Q: What does ωB97M-V//ωB97X-D3(BJ) give for the gas-phase silylation reaction ReCl5 + Si2H6 → Re(SiH3)Cl4 + SiH3Cl (remark: not checked against measurements; strong spin-orbit coupling is left out)?
A: The reaction enthalpy at 298 K is -73.0 kJ/mol, the Gibbs energy of reaction at 100 °C and 1 bar is -79.8 kJ/mol, the Gibbs energy of reaction at 200 °C and 1 bar is -80.8 kJ/mol, the Gibbs energy of reaction at 300 °C and 1 bar is -81.6 kJ/mol and the Gibbs energy of reaction at 400 °C and 1 bar is -82.3 kJ/mol.

Task: estimate the r2SCAN+rVV10 result for the etch step CF4(g) → CF3 (near the surface, with no covalent bond to it) + F (on 1 Cu), with the surface's Cu-Cu and Cu-Cu formed (CF4 breaking its C-F bond) on uncovered Cu2O (111) crystal face (1.24 nm² supercell) (remark: the surface is metastable, as it has a lower form; so low a frequency is only rough).
Answer: lower bound on the transition state's imaginary frequency 183 cm-1

Q: What does HSE06 (partly with r2SCAN force constants) + T-matrix and Boltzmann transport give for a Ga(C) center in 4H-SiC (4H polytype, hexagonal (h) C site, neutral, 1 unpaired electron(s), 1e20 defects/cm³, 300 K, relaxation-time approximation) (remark: the same calculation in r2SCAN missed its lab check; leaves out scattering by the defect's spin or reorientation; rough, as its electronic state depends on the k-points)?
A: The phonon frequency (below which 50% of the heat is carried) is 2.4 THz and the phonon mean free path (below which 50% of the heat is carried) is 850 nm.

Task: estimate the PBEsol ΔSCF on r2SCAN+rVV10 geometries result for a surface Ta atom (bonded to 10 Ta, and to Cl and Hf of the adsorbate; level with the adsorbate-free surface's top heavy atom; one of 2 alike) beside the adsorbed product of the step HfCl4 → HfCl3* + Cl* on bare Ta(110) (coverage 0.81 per nm²) (remark: its lab check passed, but had no case like this; the product may have lower forms).
Answer: core-level Ta 4f7/2 binding energy (from the Fermi level, calibrated to one measured line) 21.75 eV and core-level Ta 4f7/2 binding-energy shift (relative to the substrate's own line) 0.19 eV

Q: What does LAK on r2SCAN geometries give for an O atom (bonded to 3 In and 1 Ga; 2.77 Å from the defect) at interstitial H (charge -1; as a hydroxyl; nearest metals Ga at 2.4 Å, In at 2.7 Å, In at 2.8 Å, Ga at 3.0 Å and Ga at 3.1 Å) in non-crystalline In-Ga oxide of metal composition In:Ga = 1:1 (remark: such values missed their lab check; a learned potential made the glass; it may ionize in a larger cell; metals trap two of the electrons, and in HSE06 such forms are almost never as stable as charge +1)?
A: The quadrupole coupling C_Q of ¹⁷O is -1.44 MHz.

Task: estimate the r2SCAN result for an In atom (neighbours O at 2.11, 2.13, 2.18, 2.20 and 2.24 Å; H at 1.90 Å; nearest metal Zn at 2.84 Å; 1.9 Å from the defect) at two interstitial H from a split H2 (charge 0; as one H on metal and a hydroxyl; the metals nearest to either H are In at 1.9 Å, Zn at 2.4 Å, Zn at 2.4 Å, Zn at 2.5 Å and Zn at 2.5 Å) in amorphous In-Ga-Zn oxide (In:Ga:Zn = 2:1:2) (remark: such values missed their lab check, which had only other elements; a learned potential made the glass).
Answer: quadrupole coupling C_Q of ¹¹⁵In 157 MHz and field-gradient asymmetry η 0.36

Task: estimate the r2SCAN+rVV10 result for the reaction Zn-O + NH3 → Zn-NH2 + H-O of one molecule with one Zn-O bond in InGaZnO4 in the amorphous state (at one 1.97 Å bond picked as typical, with the attacked Zn bonded to 5 O, and the leaving O to 1 Ga, 1 Zn and 1 In at angles of 99° and 126° to the bond, in the product) (remark: a learned potential made the glass; other bonds change too; the attacked bond doesn't fully break).
Answer: distance from the attacked Zn to the leaving O 2.09 Å, distance from the attacked Zn to the molecule's N 2.04 Å, distance from the molecule's N to the transferred H 3.00 Å and distance from the leaving O to the transferred H 0.98 Å

Task: estimate the HSE06 ΔSCF result for a Ga atom (bonded to 3 N at 1.88 to 1.89 Å and 1 F at 2.19 Å; bonded to the added F; 0.9 Å into the GaN from the interface at the Ga face (0001) of GaN) at an N vacancy with added F (charge +2; 1.6 Å into the GaN from the interface at the Ga face (0001) of GaN) in a stack of pseudomorphic Al0.25Ga0.75N on GaN(0001) (remark: atoms' shifts narrowly missed their lab check; one small model of the interface; the alloy is an ordered stand-in).
Answer: core-level Ga 2p binding-energy shift (relative to the same atom without the defect) 1.60 eV

Q: What does r2SCAN give for ZnTe (F-43m) (under [111] uniaxial tensile stress) (remark: not checked against measurements)?
A: The engineering tensile strain at the peak stress is 13.5 %.

Task: estimate the rev-vdW-DF2//r2SCAN+rVV10 result for the reaction Si3H8(g) + H* → Si2H5* + SiH4(g) (exchange with a surface group; the molecule's Si atom gives one of its own H atoms to the leaving group, and takes the surface's) at a surface Sn atom next to Ge on hydrogen-terminated Ge(001)-2×1 surface (surface cell area 2.56 nm²) (remark: not checked against measurements).
Answer: adsorption energy before reaction (negative if bound) -0.43 eV, reaction energy (from the separated reactants to the separated products) -0.58 eV, reaction energy (from the separated reactants to the adsorbed products, before desorption) -0.75 eV and desorption energy of the gaseous product 0.18 eV

Task: estimate the r2SCAN+rVV10 result for the etch step PF3(g) → F (on 3 Y) + PF2 (on 1 O and 1 Y) (PF3 breaking its P-F bond) on bare (111) surface of cubic bixbyite Y2O3 (1.94 nm² supercell) (remark: not checked against measurements; no saddle was found; the path starts from an adduct; the saddle covers only a later part of the step).
Answer: activation barrier (from the start of the path) 0.00 eV

Q: What does RPBE ΔSCF on r2SCAN+rVV10 geometries give for a C atom (in C4H10O2P; bonded to 2 H, C and P) of reacted BuPO3H2 (split into C4H10O2P (on W) and OH (on W)) on bare W(110) surface (coverage 0.67 × 10¹⁴ cm⁻²) (remark: its lab check passed, but had no case like this; other products may be lower)?
A: The core-level C 1s binding energy (from the Fermi level, calibrated to one measured line) is 284.85 eV.

Q: What does optB88-vdW//rev-vdW-DF2 give for the elementary step HCOOH* → COOH* + H* on CO-covered Ir(111) with 7.8 preadsorbed CO per nm² (1.03 nm² surface supercell) (remark: the same calculation in rev-vdW-DF2 missed its lab check on clean surfaces' barriers; the layer rearranges into a higher form than its reference, and a lower one may exist; the saddle is mainly another motion than the bond's breaking)?
A: The activation barrier from the adsorbed reactant is 0.81 eV, the reverse activation barrier from the separately adsorbed products is 1.04 eV and the energy of the transition state less that on the clean surface, both relative to the gas is 0.30 eV.

Q: What does one-shot HSE06 on r2SCAN+rVV10 orbitals and geometries give for a free-standing HfO2 slab (parent phase: non-polar orthorhombic Pbcn, orientation: (111), cation layers: 8) (indices based on a 4.9 × 5.7 × 5.2 Å unit cell, bare surfaces) (remark: not checked against measurements; it may have no barrier to the lower form; only metastable)?
A: The surface energy (mean of both faces) is 1.4 J/m² and the energy relative to the bulk monoclinic (P21/c) phase is 319.2 meV per cation.

Q: What does HSE06 give for the Fe(Ga)-Mg(Ga) associate in monoclinic Ga2O3 (charge 0, spin 2, on the Ga site with 6 O at a mean 2.00 Å and the Ga site with 6 O at a mean 2.00 Å, about C1 symmetry, nucleus: O with 3 Ga at 1.86 to 2.07 Å and 1 Fe at 2.10 Å, 2.1 Å from the atom with the most spin)?
A: The isotropic ¹⁷O hyperfine coupling a is -13.2 MHz, the axial ¹⁷O hyperfine coupling b (A∥ = a + 2b) is -4.44 MHz, the quadrupole coupling eQVzz/h of ¹⁷O is -2.52 MHz, the field-gradient asymmetry η is 0.27, the net spin on the atom (in its Voronoi cell) is 0.096 electrons and the net s spin on the atom (in its PAW sphere) is 0.007 electrons.

Q: What does transition-state theory with Eckart tunneling on CCSD(T)//ωB97X-D3(BJ) give for the vapor-phase ligand metathesis of SiHCl3 with SiF4 giving SiCl3F and SiHF3 (remark: not checked against measurements)?
A: The log10 of the rate constant in cm³ molecule⁻¹ s⁻¹ (100 °C, high-pressure limit) is -43.0, the log10 of the rate constant in cm³ molecule⁻¹ s⁻¹ (200 °C, high-pressure limit) is -37.0, the log10 of the rate constant in cm³ molecule⁻¹ s⁻¹ (300 °C, high-pressure limit) is -33.0 and the log10 of the rate constant in cm³ molecule⁻¹ s⁻¹ (400 °C, high-pressure limit) is -30.1.